Computed values

Calculations on Bi_{Se} in wurtzite magnesium selenide (sublattice concentration 1/36) with r2SCAN+rVV10 (remark: doubtful: it includes the strain energy of another functional's geometry) yield a substitution energy of 4.18 eV.
Calculations on tetragonal Mo4 Pd4 V1 W7 [I4mm] with DFT (r2SCAN) yield a volume of 15.4 Å³ per atom.
Calculations on rhombohedral Co3 Ir1 La2 [R-3m] with DFT (r2SCAN) yield a density of states within about 0.4 eV of the Fermi level of 1.256 states/eV per atom and a highest zone-centre vibration of the computed cell of 207.6 cm⁻¹.
With DFT (PBEsol), we obtain for the (001) surface of ScGaO3 [C2/c] (7.9 Å film) an ionization potential of 6.33 eV.